Simulation summary

r²SCAN with semicore states gives an In atom (bonded to 6 O at 2.09 to 2.37 Å) (the lower in coupling of 2 such) in amorphous In2O3 (a-In2O3) (no defects, quench #7) (remark: such values missed their lab check, which had only other elements; a learned potential made the glass) an indium-115 quadrupolar coupling C_Q of -266 MHz. HSE06 predicts that the Li–S complex (Li_i–S_O) in α-quartz silica (space group P3221) (net magnetization 1 μB (q = 0), 0 μB (q = -1)) (remark: one charge is never the lowest (negative U); such energies were too low in their lab check) has a vertical PL energy, conduction band electron captured by the defect at q = 0 of 0.52 eV, a vertical optical ionization energy, electron to the conduction band, initial charge state -1 of 4.52 eV, a vertical emission energy for radiative capture of a hole by the defect in charge state -1 of 3.30 eV and a vertical photoionisation energy for hole release from charge state 0 of 7.30 eV.